First-principles data

compound & symmetry & method & result \\
\hline
Ag2Cu3In & P-62m, no. 189 & DFT (PBEsol) & bulk modulus 127 GPa \\
BaSrTe2 & P4/mmm & DD-r²SCANH & calculated band gap 2.85 eV \\